Computed values

Calculations on W vacancy in amorphous W4N (mean of the per-site values) with RPBE on r2SCAN geometries (remark: not checked against measurements; a learned potential made the glass; sites were chosen for an easy hop of the host's atom) yield a vacancy migration barrier via a neighboring W atom of 0.74 eV.